crystal; symmetry; method; remark; result; experiment
C12H12BN8O4PbRe; P-1, no. 2; r2SCAN+rVV10; -; "calculated minimum direct band gap 3.53 eV; calculated SOC-corrected band gap 3.49 eV"; -
Na6H5F; C2/m, no. 12; hybrid DFT (HSE06); -; "calculated minimum direct band gap 5.50 eV; calculated SOC-corrected band gap 5.23 eV"; -
BaZnSe2O6; P21/c, no. 14; hybrid DFT (HSE06); -; "calculated minimum direct band gap 5.34 eV; calculated SOC-corrected band gap 5.24 eV"; BaZnSe2O6 (monoclinic): optical gap = 3.8 eV
KSb2PO12S2; P-1, no. 2; DFT (r2SCAN); -; "calculated minimum direct band gap 4.82 eV; calculated SOC-corrected band gap 4.70 eV"; -
C18H32N8O2; P-1; hybrid DFT (HSE06); -; "calculated minimum direct band gap 3.65 eV; calculated SOC-corrected band gap 3.63 eV"; -
K3RuH7; Fmm2; hybrid DFT (HSE06); -; "calculated minimum direct band gap 4.13 eV; calculated SOC-corrected band gap 4.08 eV"; -
GeN2H6F4; P21/c, no. 14; hybrid DFT (HSE06); -; "calculated minimum direct band gap 8.12 eV; calculated SOC-corrected band gap 8.05 eV"; -
PrAs2; P21/c; GW (G0W0 from HSE06); 4f levels left out; "calculated minimum direct band gap 1.18 eV; quasiparticle weight at the valence band maximum 0.78; Z(CBM) 0.78"; -